Relaxed structures from a DFT study of Zn on Ga's site at the As core of the Lomer edge dislocation in GaAs (F-43m)

They can include metastable forms and reference structures, such as a clean host or a free molecule. Learned potentials proposed many of the starting structures, and made any amorphous part.

The defect in the dipole's cell (As280Ga279Zn, charge -1), relaxed in r2SCAN:
560
Lattice="19.9079 -20.1493 -2.0116 19.9108 20.1493 1.9971 0 0 16.0337" pbc="T T T"
Ga 19.944 -18.001 -0.007
As 22.042 -16.565 -0.008
As 18.07 -16.511 -0.007
Ga 24.431 -12.283 -0.009
Ga 20.439 -12.248 -0.008
Ga 16.542 -12.14 -0.003
Ga 12.641 -11.993 0.023
As 26.512 -10.884 -0.01
As 18.532 -10.753 -0.007
As 22.454 -10.812 -0.009
As 10.615 -10.69 -0.002
As 14.639 -10.674 -0.012
Ga 8.633 -6.682 -0.001
Ga 12.598 -6.681 -0.003
Ga 16.498 -6.565 -0.006
Ga 20.369 -6.475 -0.008
Ga 24.38 -6.468 -0.009
Ga 28.47 -6.377 -0.011
Ga 32.581 -6.377 -0.012
As 10.615 -5.366 -0.004
As 6.728 -5.227 -0.003
As 14.502 -5.227 -0.005
As 18.356 -5.037 -0.007
As 22.319 -5.027 -0.008
As 26.358 -4.975 -0.009
As 34.692 -4.975 -0.011
As 30.525 -4.855 -0.01
Ga 9.398 -1.24 -0.004
Ga 11.833 -1.24 -0.004
Ga 5.551 -0.824 -0.002
Ga 15.679 -0.823 -0.006
Ga 1.536 -0.742 -0.001
Ga 19.695 -0.742 -0.007
Ga 23.734 -0.696 -0.009
Ga 37.316 -0.696 -0.014
Ga 27.828 -0.621 -0.014
Ga 33.224 -0.621 -0.016
As 19.551 -19.403 1.997
Ga 18.294 -15.093 1.997
Ga 22.26 -15.141 1.996
As 20.334 -13.672 1.996
As 24.349 -13.737 1.995
As 16.485 -13.519 1.998
Ga 18.53 -9.361 1.998
Ga 22.455 -9.366 1.995
Ga 26.501 -9.393 1.994
Ga 10.615 -9.348 2
Ga 14.628 -9.339 1.998
As 8.608 -8.024 2.001
As 12.622 -8.023 1.999
As 16.578 -7.933 1.998
As 20.471 -7.899 1.996
As 24.465 -7.929 1.995
As 28.512 -7.875 1.994
Ga 10.615 -4.033 2
Ga 6.845 -3.866 2.001
Ga 14.387 -3.866 1.999
Ga 18.162 -3.625 1.997
Ga 22.134 -3.595 1.996
Ga 26.227 -3.516 1.995
Ga 34.824 -3.516 1.993
Ga 30.526 -3.356 1.993
As 8.791 -2.514 2
As 12.44 -2.515 2
As 5.12 -2.216 2.003
As 16.11 -2.215 1.998
As 20.051 -2.148 1.997
As 24.062 -2.117 1.996
As 36.988 -2.117 1.991
As 28.227 -2.02 1.996
As 32.824 -2.02 1.994
Ga 8.181 1.909 2.002
Ga 13.051 1.909 1.998
Ga 4.051 2.098 2.003
Ga 17.181 2.098 1.997
Ga 21.196 2.148 1.996
Ga 25.141 2.213 1.997
Ga 35.91 2.214 1.991
Ga 28.813 2.704 1.98
Ga 32.237 2.702 1.979
As 10.616 3.106 2
As 6.239 3.467 2.002
As 14.992 3.467 1.999
As 19.098 3.584 1.998
As 23.071 3.638 1.997
As 26.776 3.938 2.001
As 34.274 3.937 1.998
As 30.525 4.298 2.012
Ga 8.6 7.718 2.001
Ga 12.633 7.718 2
Ga 16.71 7.866 1.998
Ga 20.703 7.9 1.997
Ga 24.599 8.009 1.998
Ga 28.501 8.155 2.022
As 10.617 9.242 2.001
As 14.629 9.265 1.999
As 18.687 9.337 1.998
As 22.609 9.396 1.995
As 26.502 9.474 1.989
Ga 24.643 13.584 1.995
Ga 16.763 13.681 1.999
Ga 20.773 13.674 1.997
As 18.822 15.122 1.998
As 22.786 15.112 1.996
Ga 19.944 -18.001 4.001
As 22.042 -16.565 4
As 18.069 -16.511 4
Ga 24.431 -12.283 3.999
Ga 20.439 -12.248 4
Ga 16.542 -12.14 3.999
Ga 12.64 -11.993 3.976
As 26.512 -10.884 3.998
As 18.532 -10.753 4.003
As 22.454 -10.812 4
As 10.615 -10.69 4.002
As 14.639 -10.674 4.008
Ga 8.633 -6.682 4.003
Ga 12.597 -6.681 4.001
Ga 16.498 -6.565 4.002
Ga 20.369 -6.475 4
Ga 24.38 -6.467 3.999
Ga 28.47 -6.376 3.998
Ga 32.58 -6.376 3.997
As 10.615 -5.366 4.004
As 6.728 -5.227 4.005
As 14.502 -5.227 4.003
As 18.356 -5.037 4.001
As 22.32 -5.027 4
As 26.358 -4.974 3.998
As 34.692 -4.974 3.996
As 30.525 -4.853 3.997
Ga 9.398 -1.24 4.004
Ga 11.833 -1.24 4.004
Ga 5.551 -0.824 4.007
Ga 15.68 -0.823 4.002
Ga 1.536 -0.741 4.008
Ga 19.696 -0.741 4.001
Ga 23.736 -0.694 4
Ga 37.315 -0.693 3.995
Ga 27.837 -0.602 3.998
Ga 33.214 -0.602 3.996
As 7.749 0.528 4.006
As 13.481 0.528 4.003
As 3.675 0.694 4.008
As 17.555 0.694 4.001
As 21.589 0.746 4
As 25.628 0.819 4
As 35.424 0.82 3.994
As 29.282 1.366 3.998
As 31.767 1.365 3.997
Ga 10.616 4.632 4.004
Ga 6.403 4.91 4.006
Ga 14.83 4.909 4.003
Ga 18.881 5.009 4.001
Ga 22.846 5.056 4.001
Ga 26.69 5.335 3.998
Ga 34.361 5.334 3.996
Zn 30.526 5.583 3.997
As 8.582 6.213 4.005
As 12.65 6.213 4.004
As 16.791 6.412 4.003
As 20.807 6.477 4.001
As 24.654 6.63 3.999
As 28.533 6.822 3.999
As 32.518 6.822 3.996
Ga 10.617 10.748 4.005
Ga 14.641 10.756 4.004
Ga 18.687 10.782 4.002
Ga 22.612 10.789 4
Ga 26.514 10.809 3.999
As 16.677 12.22 4.003
As 20.67 12.25 4.001
As 24.564 12.216 3.999
As 12.63 12.274 4.004
Ga 22.979 16.524 4.001
Ga 19.008 16.555 4.002
As 21.091 18.001 4.001
As 19.551 -19.404 6.005
Ga 18.284 -15.094 6.003
Ga 22.254 -15.141 6.004
As 20.326 -13.673 6.004
As 24.345 -13.738 6.003
As 16.47 -13.518 6.005
Ga 18.53 -9.36 6.006
Ga 22.455 -9.366 6.004
Ga 26.501 -9.393 6.002
Ga 10.615 -9.344 5.998
Ga 14.629 -9.331 6.007
As 8.608 -8.021 6.009
As 12.622 -8.02 6.007
As 16.58 -7.93 6.009
As 20.471 -7.899 6.005
As 24.465 -7.929 6.003
As 28.512 -7.875 6.002
Ga 10.615 -4.033 6.007
Ga 6.845 -3.866 6.009
Ga 14.387 -3.866 6.007
Ga 18.162 -3.625 6.005
Ga 22.134 -3.594 6.004
Ga 26.227 -3.516 6.002
Ga 34.824 -3.516 6
Ga 30.526 -3.356 6.002
As 8.791 -2.513 6.008
As 12.44 -2.515 6.008
As 5.12 -2.216 6.011
As 16.11 -2.215 6.006
As 20.051 -2.148 6.005
As 24.062 -2.117 6.003
As 36.988 -2.116 5.998
As 28.227 -2.02 6
As 32.825 -2.02 5.999
Ga 8.181 1.909 6.01
Ga 13.051 1.909 6.007
Ga 4.051 2.098 6.012
Ga 17.181 2.098 6.005
Ga 21.196 2.148 6.005
Ga 25.141 2.213 6.004
Ga 35.91 2.214 5.998
Ga 28.813 2.704 6.016
Ga 32.236 2.702 6.015
As 10.616 3.106 6.009
As 6.239 3.467 6.01
As 14.992 3.466 6.007
As 19.098 3.584 6.005
As 23.071 3.638 6.004
As 26.775 3.938 5.996
As 34.274 3.937 5.994
As 30.525 4.298 5.983
Ga 8.6 7.718 6.009
Ga 12.633 7.718 6.008
Ga 16.71 7.866 6.007
Ga 20.702 7.901 6.005
Ga 24.598 8.009 6.001
Ga 28.501 8.156 5.975
As 10.617 9.242 6.009
As 14.629 9.265 6.008
As 18.687 9.337 6.007
As 22.609 9.397 6.005
As 26.502 9.475 6.009
Ga 24.643 13.584 6.003
Ga 16.762 13.682 6.007
Ga 20.772 13.674 6.006
As 18.822 15.122 6.006
As 22.785 15.112 6.005
Ga 19.943 -18.002 8.009
As 22.04 -16.565 8.008
As 18.068 -16.511 8.008
Ga 24.43 -12.284 8.007
Ga 20.436 -12.25 8.009
Ga 16.54 -12.143 8.009
Ga 12.628 -11.986 8.003
As 26.51 -10.885 8.006
As 18.529 -10.754 8.01
As 22.452 -10.813 8.007
As 10.615 -10.675 8.011
As 14.635 -10.679 8.01
Ga 8.634 -6.679 8.012
Ga 12.597 -6.679 8.01
Ga 16.499 -6.563 8.012
Ga 20.369 -6.475 8.009
Ga 24.38 -6.468 8.007
Ga 28.47 -6.377 8.006
Ga 32.581 -6.377 8.005
As 10.615 -5.363 8.013
As 6.728 -5.226 8.014
As 14.503 -5.226 8.012
As 18.356 -5.036 8.011
As 22.32 -5.027 8.008
As 26.358 -4.975 8.005
As 34.692 -4.975 8.004
As 30.525 -4.855 8.005
Ga 9.398 -1.239 8.012
Ga 11.833 -1.24 8.012
Ga 5.551 -0.824 8.015
Ga 15.68 -0.823 8.01
Ga 1.536 -0.741 8.016
Ga 19.696 -0.741 8.009
Ga 23.735 -0.696 8.008
Ga 37.317 -0.696 8.003
Ga 27.828 -0.622 8.01
Ga 33.224 -0.621 8.008
As 7.749 0.528 8.014
As 13.481 0.528 8.011
As 3.675 0.694 8.016
As 17.555 0.694 8.009
As 21.589 0.745 8.008
As 25.628 0.816 8.007
As 35.424 0.817 8.002
As 29.281 1.339 8.011
As 31.767 1.337 8.01
Ga 10.616 4.632 8.013
Ga 6.401 4.91 8.014
Ga 14.832 4.909 8.011
Ga 18.887 5.008 8.01
Ga 22.857 5.055 8.007
Ga 26.69 5.308 8
Ga 34.361 5.308 7.997
Ga 30.526 5.548 7.991
As 8.581 6.213 8.013
As 12.651 6.212 8.012
As 16.795 6.411 8.011
As 20.815 6.476 8.009
As 24.669 6.631 8.006
As 28.526 6.837 7.998
As 32.525 6.837 7.996
Ga 10.617 10.748 8.013
Ga 14.641 10.756 8.012
Ga 18.687 10.782 8.011
Ga 22.612 10.789 8.008
Ga 26.512 10.817 8.008
As 16.677 12.22 8.011
As 24.561 12.22 8.01
As 12.63 12.274 8.012
As 20.67 12.25 8.01
Ga 22.979 16.524 8.009
Ga 19.008 16.555 8.01
As 21.091 18.001 8.009
As 19.55 -19.404 10.014
Ga 18.284 -15.096 10.014
Ga 22.253 -15.141 10.013
As 20.325 -13.673 10.013
As 24.344 -13.738 10.012
As 16.471 -13.519 10.015
Ga 18.528 -9.361 10.014
Ga 22.453 -9.367 10.012
Ga 26.5 -9.394 10.011
Ga 10.615 -9.338 10.017
Ga 14.624 -9.337 10.015
As 8.607 -8.018 10.018
As 12.622 -8.018 10.016
As 16.576 -7.933 10.015
As 20.47 -7.9 10.013
As 24.463 -7.93 10.011
As 28.511 -7.877 10.01
Ga 10.615 -4.031 10.017
Ga 6.845 -3.865 10.018
Ga 14.386 -3.865 10.016
Ga 18.163 -3.623 10.014
Ga 22.134 -3.595 10.012
Ga 26.223 -3.521 10.012
Ga 34.828 -3.522 10.01
Ga 30.526 -3.363 10.011
As 8.791 -2.512 10.017
As 12.44 -2.514 10.017
As 5.12 -2.215 10.02
As 16.11 -2.215 10.014
As 20.051 -2.147 10.014
As 24.061 -2.118 10.012
As 36.989 -2.118 10.007
As 28.224 -2.029 10.013
As 32.827 -2.029 10.011
Ga 8.18 1.909 10.019
Ga 13.051 1.909 10.015
Ga 4.05 2.098 10.02
Ga 17.183 2.098 10.014
Ga 21.197 2.147 10.013
Ga 25.137 2.207 10.011
Ga 35.914 2.208 10.005
Ga 28.796 2.68 10.01
Ga 32.254 2.678 10.008
As 10.616 3.106 10.017
As 6.238 3.467 10.019
As 14.993 3.466 10.015
As 19.1 3.584 10.014
As 23.072 3.637 10.012
As 26.774 3.935 10.008
As 34.276 3.934 10.006
As 30.525 4.279 10.014
Ga 8.6 7.718 10.018
Ga 12.634 7.718 10.016
Ga 16.711 7.865 10.015
Ga 20.705 7.899 10.013
Ga 24.601 8.006 10.01
Ga 28.513 8.163 10.002
As 10.617 9.242 10.017
As 14.631 9.264 10.016
As 18.689 9.336 10.015
As 22.612 9.395 10.012
As 26.506 9.47 10.011
Ga 24.643 13.586 10.013
Ga 16.763 13.681 10.015
Ga 20.773 13.674 10.014
As 18.822 15.122 10.014
As 22.785 15.113 10.014
Ga 19.943 -18.002 12.018
As 22.04 -16.565 12.017
As 18.068 -16.511 12.019
Ga 24.43 -12.284 12.016
Ga 20.436 -12.25 12.018
Ga 16.54 -12.143 12.021
Ga 12.628 -11.986 12.029
As 26.51 -10.885 12.015
As 18.529 -10.754 12.019
As 22.452 -10.812 12.016
As 10.615 -10.675 12.023
As 14.634 -10.679 12.02
Ga 8.634 -6.68 12.024
Ga 12.597 -6.679 12.021
Ga 16.499 -6.563 12.018
Ga 20.368 -6.475 12.017
Ga 24.378 -6.47 12.015
Ga 28.469 -6.38 12.014
Ga 32.582 -6.38 12.013
As 10.615 -5.363 12.021
As 6.728 -5.226 12.022
As 14.502 -5.226 12.02
As 18.356 -5.036 12.017
As 22.319 -5.028 12.016
As 26.356 -4.979 12.015
As 34.694 -4.979 12.013
As 30.525 -4.859 12.014
Ga 9.398 -1.239 12.022
Ga 11.833 -1.24 12.022
Ga 5.551 -0.824 12.024
Ga 15.68 -0.823 12.019
Ga 1.536 -0.742 12.025
Ga 19.696 -0.742 12.018
Ga 23.733 -0.697 12.017
Ga 37.317 -0.697 12.012
Ga 27.824 -0.622 12.015
Ga 33.227 -0.621 12.013
As 7.749 0.528 12.023
As 13.482 0.528 12.02
As 3.675 0.694 12.025
As 17.556 0.694 12.018
As 21.589 0.745 12.017
As 25.626 0.817 12.017
As 35.425 0.818 12.011
As 29.282 1.342 12.015
As 31.768 1.342 12.013
Ga 10.616 4.632 12.021
Ga 6.4 4.91 12.023
Ga 14.832 4.909 12.02
Ga 18.888 5.008 12.018
Ga 22.857 5.053 12.017
Ga 26.686 5.304 12.015
Ga 34.365 5.303 12.013
Ga 30.526 5.575 12.014
As 8.581 6.213 12.022
As 12.652 6.212 12.021
As 16.796 6.411 12.019
As 20.816 6.476 12.018
As 24.669 6.631 12.016
As 28.518 6.84 12.015
As 32.533 6.84 12.013
Ga 10.617 10.747 12.021
Ga 14.642 10.755 12.02
Ga 18.689 10.781 12.019
Ga 22.613 10.788 12.017
Ga 26.517 10.812 12.016
As 16.678 12.219 12.019
As 20.671 12.249 12.018
As 24.565 12.216 12.016
As 12.63 12.272 12.02
Ga 22.979 16.526 12.018
Ga 19.009 16.554 12.019
As 21.091 18.002 12.018
As 19.551 -19.404 14.022
Ga 18.284 -15.094 14.024
Ga 22.254 -15.141 14.021
As 20.326 -13.672 14.022
As 24.345 -13.737 14.02
As 16.471 -13.518 14.025
Ga 18.53 -9.36 14.023
Ga 22.454 -9.366 14.02
Ga 26.5 -9.394 14.019
Ga 10.615 -9.344 14.036
Ga 14.629 -9.332 14.023
As 8.608 -8.021 14.027
As 12.622 -8.02 14.024
As 16.58 -7.93 14.021
As 20.471 -7.899 14.021
As 24.464 -7.93 14.02
As 28.512 -7.877 14.019
Ga 10.615 -4.033 14.026
Ga 6.845 -3.866 14.027
Ga 14.387 -3.866 14.025
Ga 18.162 -3.625 14.022
Ga 22.133 -3.596 14.021
Ga 26.223 -3.522 14.018
Ga 34.828 -3.522 14.016
Ga 30.526 -3.363 14.017
As 8.791 -2.513 14.025
As 12.439 -2.515 14.026
As 5.12 -2.216 14.028
As 16.11 -2.215 14.023
As 20.05 -2.148 14.022
As 24.061 -2.118 14.021
As 36.989 -2.118 14.016
As 28.224 -2.03 14.017
As 32.827 -2.03 14.015
Ga 8.18 1.909 14.027
Ga 13.051 1.909 14.024
Ga 4.05 2.098 14.029
Ga 17.183 2.098 14.022
Ga 21.197 2.147 14.022
Ga 25.137 2.207 14.023
Ga 35.914 2.208 14.017
Ga 28.796 2.68 14.019
Ga 32.254 2.679 14.018
As 10.616 3.106 14.025
As 6.238 3.467 14.027
As 14.993 3.466 14.024
As 19.1 3.584 14.023
As 23.072 3.637 14.023
As 26.774 3.935 14.022
As 34.276 3.934 14.02
As 30.526 4.279 14.014
Ga 8.6 7.718 14.026
Ga 12.634 7.718 14.025
Ga 16.712 7.865 14.024
Ga 20.705 7.899 14.022
Ga 24.601 8.006 14.022
Ga 28.513 8.163 14.028
As 10.617 9.242 14.025
As 14.631 9.264 14.024
As 18.689 9.336 14.023
As 22.612 9.395 14.021
As 26.506 9.47 14.021
Ga 24.643 13.586 14.019
Ga 16.765 13.679 14.024
Ga 20.773 13.674 14.022
As 18.822 15.121 14.022
As 22.785 15.113 14.02
As 7.749 0.528 16.031
As 13.481 0.528 16.028
As 3.675 0.694 16.033
As 17.555 0.694 16.026
As 21.588 0.745 16.026
As 25.628 0.816 16.026
As 35.424 0.817 16.021
As 29.282 1.339 16.018
As 31.767 1.337 16.017
Ga 10.616 4.632 16.03
Ga 6.401 4.91 16.031
Ga 14.832 4.909 16.028
Ga 18.887 5.008 16.027
Ga 22.857 5.055 16.028
Ga 26.69 5.308 16.031
Ga 34.361 5.308 16.029
Ga 30.526 5.548 16.037
As 8.581 6.213 16.03
As 12.651 6.212 16.029
As 16.795 6.411 16.028
As 20.815 6.476 16.027
As 24.67 6.631 16.026
As 28.526 6.837 16.032
As 32.525 6.837 16.03
Ga 10.617 10.747 16.03
Ga 14.642 10.755 16.029
Ga 18.688 10.782 16.028
Ga 22.612 10.789 16.025
Ga 26.512 10.817 16.024
As 16.677 12.219 16.029
As 20.67 12.25 16.026
As 24.561 12.22 16.022
As 12.63 12.273 16.03
Ga 22.98 16.524 16.026
Ga 19.009 16.554 16.027
As 21.091 18.001 16.026
